First-principles data

## ZnO, copper substitutional on zinc next to an oxygen monovacancy, net spin 1 μB at charge 0 and 0 μB at charge -1
HISS results
remark: one charge is never the lowest (negative U); this method missed its lab check
transition level above valence band (0/-1): 2.38 eV
transition level below conduction band (0/-1): 1.08 eV

## wurtzite AlN [P63mc], Hf on Al's site next to O on N's site, charge +1, spin 1/2, about C1 symmetry
DFT-HSE06 results
net spin on all the Al atoms: 0.32 electrons
net spin on all the Hf atoms: 0.35 electrons
net spin on all the N atoms: 0.24 electrons
net spin on all the O atoms: 0.09 electrons

## Ge4SeS3 [No. 2], antimony substitutional on germanium, an ordered alloy, on the 2i site with 3 S neighbours at a mean 2.44 Å
DD-RSH-CAM results
remark: this method missed its lab check
transition level above valence band (+1/-1): 1.19 eV
transition level below conduction band (+1/-1): 0.38 eV

## amorphous SiO2 with 4.1 OH/nm², band of the umbrella of CH3 bonded to O (one mode per cell) at the reacting site after the step O-H* + SiMe3(OMe) → O-SiMe2(OMe)* + CH4, 1.5 nm² cell
r²SCAN+rVV10 results
remark: not checked against measurements; one small patch, and a learned potential made the glass; the product may have lower forms
infrared intensity (per cell, field normal to the surface): 0.0 km/mol

## ML h-BN, reaction NH3 → NH2* + H* (dissociative adsorption), 1.35 nm² cell
rev-vdW-DF2//r²SCAN+rVV10 results
remark: r2SCAN+rVV10 missed its lab check on barriers
activation barrier (from the adsorbed state): 1.68 eV
transition-state energy (relative to the separated reactants): 1.56 eV
reverse barrier: 0.08 eV
overall barrier (largest rise from any state to a later one): 1.68 eV

## the reaction CH3CH2OH* → CH3CH2O* + H* on Ir(111) precovered with 7.8 CO per nm², 1.03 nm² cell
optB88-vdW//rev-vdW-DF2 results
remark: not checked against measurements; the layer rearranges into a higher form than its reference, and a lower one may exist
reaction energy (each species adsorbed separately): 0.21 eV

## antiferrodistortive SrTiO3, osmium substitutional on titanium, charge +2, spin 1, about C1 symmetry, nucleus: Ti with 6 O at 1.88 to 2.01 Å, 3.94 Å from the atom with the most spin
PBEsol on HSE06 geometries results
remark: not checked against measurements; some of the distortion may be the host's own
quadrupole coupling eQVzz/h of ⁴⁷Ti: 9.72 MHz

## grain-boundary diffusion of Zn along the Σ11 (113)[1-10] symmetric tilt boundary of fcc Cu
RPBE results
remark: the same calculation in r2SCAN missed its lab check
segregation energy from its most stable site in bulk Cu (negative if bound): -0.07 eV

## non-crystalline In-Zn oxide of metal composition In:Zn = 1:2, In atom (bonded to 6 O; 2.64 Å from the defect) at interstitial H (charge +1; as a hydroxyl; nearest metals Zn at 2.3 Å, Zn at 2.5 Å, Zn at 2.5 Å, In at 2.6 Å and Zn at 2.7 Å)
DFT-r2SCAN results
remark: not checked against measurements; a learned potential made the glass; without the cell's charged background, about 0.2 eV higher per unit of positive charge; with the core hole its sign may differ
initial-state In 1s binding-energy shift (relative to its element's mean in the defect-free film): 0.11 eV
initial-state In 1s binding-energy shift (relative to the same atom without the defect): 0.11 eV

## Ti5Si3 [No. 193], cadmium diffusing by the vacancy mechanism, on Ti's site, paired with a vacancy of Ti
optB86b-vdW on r²SCAN geometries results
remark: not checked against measurements
solute-vacancy binding energy (positive if they attract): 0.25 eV

## a single Ru adatom at an A step (with a square microfacet), with W in every third site of its edge, of Ru(0001)
RPBE results
remark: the same calculation in r2SCAN+rVV10 missed its lab check on metal adatoms; the added element's arrangement is assumed
adsorption energy at the step's foot, from the free atom (negative if bound): -5.910 eV

## HfN [No. 225], Cl trapped at a vacancy of N
RPBE on rescaled r²SCAN geometries results
remark: not checked against measurements; the small cell strains the interstitial, raising its energy
log10 of the vacancies per host atom needed to trap half of the Cl (100 °C): -64.7
log10 of the vacancies per host atom needed to trap half of the Cl (400 °C): -35.6
log10 of the vacancies per host atom needed to trap half of the Cl (800 °C): -22.1

## Zn-doped AlSb (F-43m, 5.4×10²⁰ cm⁻³, 3.12% of Al sites substituted), periodic array of neutral dopants, at the undoped r2SCAN+rVV10 lattice, no spin-orbit coupling
LAK on r²SCAN geometries results
remark: the same calculation in HSE06 missed its lab check
theoretical change in the band gap on doping (between the host-like band edges): -0.045 eV

## initially bare Mo(100), then modified (added F: 1.3 per nm²), recoil ejection of MoF from the surface, kick along the outward normal to the group MoF as a whole with ligands that it shared with its neighbours, which has 9 Mo-Mo and 1 F-Mo bonds to the surface and whose Mo lies 1.69 Å below the highest atom, 0.79 nm² cell at 0 K
RPBE on r²SCAN geometries results
remark: the same calculation in r2SCAN missed its lab check on differences between elements' cohesive energies
frozen-atom removal energy (to take neutral MoF far away with every atom frozen): 6.90 eV

## wurtzite GaN with 25% Mg and 8.33% Mo on the cation sublattice, stress-free, one quasi-random Ga32Mg12Mo4N48 cell, uniform polarization reversal through the layered hexagonal structure
r²SCAN+rVV10 results
remark: an electronic state is unsure
volume per cation site (at the transition state): 22.80 Å³
c/a ratio (at the transition state): 1.343

## h-La2O3(0001), bare, etch step *OH + *OH → *O + H2O(g) (H2O forming from OH and a neighbouring OH; once the site has reacted with 2 HBr), 1.20 nm² cell
rev-vdW-DF2//r²SCAN+rVV10 results
remark: not checked against measurements; the initial surface may have a lower form; the product is barely a minimum
reaction energy (to the adsorbed products, before desorption): 1.06 eV

## wurtzite-type GaN with indium substituted on 16.7% of the cation sites, (0001) film at -2% biaxial strain, one quasi-random Ga40In8N48 cell, lowest unconstrained path found for polarization reversal in 48 formula units
DFT (LDA) results
remark: not checked against measurements
switching barrier: 129.1 meV per formula unit

## RuSi [No. 221], potassium diffusing by the vacancy mechanism, on Si's site, paired with a vacancy of Si
optB86b-vdW on r²SCAN geometries results
remark: not checked against measurements; may not be converged with the cell's size
solute-vacancy binding energy (positive if they attract): -0.35 eV

## reaction Ni(iPr-dad)2* → Ni(CH3CH(CH3)NCHCHNC(CH3)CH3)(iPr-dad)* + H* on Al/Ni-terminated NiAl(110) precovered with 21.9 Ni per nm², 1.64 nm² cell, iPr-dad: 1,4-diisopropyl-1,4-diazabutadiene
RPBE//rev-vdW-DF2 results
remark: the reactant is unbound in this method, so this means little
activation barrier from the adsorbed reactant: 0.91 eV

## GaN(10-10) with OH singly capping each uppermost Ga and H singly capping each uppermost N, 6.1 OH per nm² of which are substituted by Cl, 0.99 nm² cell
HSE06//r²SCAN+rVV10 results
highest occupied level of the slab's upper half (relative to vacuum): -7.68 eV
lowest unoccupied level of the slab's upper half (relative to vacuum): -4.48 eV

## GaAl3P4 [P-43m], interstitial N, an ordered alloy
DFT-HSE06 results
remark: a lower state may be missing; this method missed its lab check on levels
emission width at 300 K (hole capture at charge -1): 0.47 eV

## bare (001) surface of the monoclinic polymorph of HfO2, ordered monolayer of the phosphonic acid C7H9O3P (R-PO(OH)2 → RPO3H* + H*, R = benzyl, H* on a surface anion)
BEEF-vdW on rev-vdW-DF2 geometries results
remark: this kind of calculation missed its lab check; at one density or more, includes a rearrangement of the surface; at one density or more, protons moved, so the layer isn't quite the equation's product
packing density with the lowest energy per molecule (out of 2.53 and 3.79): 2.53 molecules/nm²

## freestanding corundum-type Al2O3 (α phase, R-3c) nanosheet with (01-12) faces and a thickness of 8 cation layers, indexed on a 4.8 × 4.8 × 13.0 Å cell, with 1 × (3 O replaced by 2 N) on each face per 24 Å² cell
r²SCAN+rVV10 results
remark: not checked against measurements
effective coordination number in cation layer 1 (counted from the surface, mean of both faces): 3.9
effective coordination number in cation layer 2 (counted from the surface, mean of both faces): 4.5
effective coordination number in cation layer 3 (counted from the surface, mean of both faces): 5.8
effective coordination number in cation layer 4 (counted from the surface, mean of both faces): 5.8

## W [No. 229], ordered alloy with Cu on 1 of 16 W sites, neutral W15Cu cell of symmetry Pm-3m, in tension along [100], other stresses relaxed
RPBE results
true tensile stress (at 1% tensile strain): 3.34 GPa
true tensile stress (at 2.5% tensile strain): 7.85 GPa
true tensile stress (at 5% tensile strain): 14.2 GPa
true tensile stress (at 7.5% tensile strain): 18.7 GPa
true tensile stress (at 10% tensile strain): 21.0 GPa
true tensile stress (at 12.5% tensile strain): 21.5 GPa

## Ge(100)-(2×1), with one H on each dimer atom, etch step (*Ge)2GeF2 + HF(g) + HF(g) → (*Ge)GeF3 + *GeH + HF(g) (HF breaking the Ge-Ge back bond, with a second HF as the proton's relay; once the site has reacted with 1 HF), 1.28 nm² cell
RPBE//r²SCAN+rVV10 results
remark: not checked against measurements
co-adsorption energy of both molecules before reaction (negative if bound): -0.31 eV
reaction energy (from the separated reactants to the separated products): 0.29 eV
reaction energy (from the separated reactants to the adsorbed products, before desorption): 0.19 eV
desorption energy of the gaseous product: 0.11 eV

## non-crystalline In-Ga oxide of metal composition In:Ga = 1:1, O atom (bonded to 4 In at 2.15 to 2.30 Å), defect-free, quenched sample 7
r²SCAN with semicore states results
remark: such values missed their lab check; a learned potential made the glass
quadrupole coupling C_Q of ¹⁷O: 2.78 MHz

## a Si dangling bond (backed by two Si and one O) near the interface of HfSiO4 on Si(001), 0.6 Å into the Si from interface 2, the lower (001) face of Si against HfSiO4, total charge 0, reaction: Si-H + HF → Si-F + H2
DFT-HSE06 results
remark: one path at one site in one model; an end point may not be fully relaxed; more than one step, with one saddle converged; the path dips below its start; HSE06 and r2SCAN have different tops; not checked against measurements
forward barrier: 0.93 eV

## aqueous speciation reaction [ReO3(OH)(H2O)] + C2H4O2 = [ReO3(C2H4O2)(OH)] + H2O, ligand, in any protonation state: acetate
LC-ωPBE-D3(BJ)/SMD//B3LYP-D4 with no outer waters results
remark: not checked against measurements, and ωB97M-V/SMD's mean absolute error on binding constants is 9.3 log units
log10 of the equilibrium constant at 25 °C: -1.7

## normal Si–N bond at the polar-face nitrided SiO2/4H-SiC interfaces, 0.3 Å into the amorphous SiO2 from interface 1, the Si face, (0001), of 4H-SiC against nitrided SiO2, total charge 0, reaction: among the atoms of Si-N + HCl, a step that breaks Si-C and Cl-H and forms Si-Cl, Si-C and N-H
HISS results
remark: one path at one site in one model; a more direct path may be much lower; more than one step, with one saddle converged; not checked against measurements
reverse barrier: 1.85 eV

## the gas-phase protolysis In(CH3)3 + CH3C(O)OH → In(CH3C(O)O)(CH3)2 + CH4
ωB97M-V//ωB97X-D3(BJ) results
remark: this method missed its lab check on activation energies
activation enthalpy at 298 K (from separated reactants, singlet path): -29.3 kJ/mol

## amorphous InGaZnO4 (cooled at 270 K/ps), Ga atom (bonded to 4 O; to 5 O without the defect; 1.95 Å from the defect) at an O vacancy (charge +2; the missing O was bonded to 1 In and 2 Ga; nearest metals Ga at 2.0 Å, In at 2.1 Å, In at 2.8 Å, Ga at 3.0 Å and Ga at 3.1 Å)
DFT-r2SCAN results
remark: not checked against measurements; a learned potential made the glass; without the cell's charged background, about 0.2 eV higher per unit of positive charge; with the core hole its sign may differ
initial-state Ga 1s binding-energy shift (relative to its element's mean in the defect-free film): 0.35 eV
initial-state Ga 1s binding-energy shift (relative to the same atom without the defect): 0.41 eV

## amorphous multicomponent oxide with In, Ga and Zn cations in a mole ratio of 3:2:1, Ga atom (with a share of the trapped electrons; neighbours O at 1.85, 1.90 and 1.91 Å; nearest metal Ga at 2.38 Å; 1.56 Å from the defect) at an O vacancy holding one H (charge -1; as H on metal; the missing O was bonded to 2 In and 2 Ga; nearest metals Ga at 1.6 Å, Ga at 1.7 Å, In at 2.5 Å, In at 2.9 Å and In at 3.5 Å)
LAK on r²SCAN geometries results
remark: such values missed their lab check; a learned potential made the glass; metals trap two of the electrons, and in HSE06 such forms are almost never as stable as charge +1; includes a lasting rearrangement of the glass
quadrupole coupling C_Q of ⁷¹Ga: 21.7 MHz
field-gradient asymmetry η: 0.62